Calculated properties

Q: What does r²SCAN give for HfCo2Ni2Ga3 in P-4m2, No. 115?
A: The reflectance at 589 nm is 46.90 %, the refractive index at 589 nm is 3.313, the extinction coefficient at 589 nm is 2.521, the refractive index at 193 nm is 1.730 and the extinction coefficient at 193 nm is 2.335.

Task: estimate the HSE06+BSE result for BaSrSn3O8 in Cm.
Answer: reflectance at 589 nm 10.59 % and refractive index at 589 nm 1.965

Task: estimate the LAK result for FeAl2Cd4 in C2/m, No. 12.
Answer: reflectance at 589 nm 66.51 %, refractive index at 589 nm 3.179, extinction coefficient at 589 nm 4.529, refractive index at 193 nm 0.428 and extinction coefficient at 193 nm 1.956

In the lab, Ta (Im-3m) shows a refractive index of 2.05 (at 579 nm).
Q: What does GGA-PBEsol give for Ta (tantalum) in Im-3m, No. 229?
A: The reflectance at 589 nm is 45.88 % and the refractive index at 193 nm is 1.092.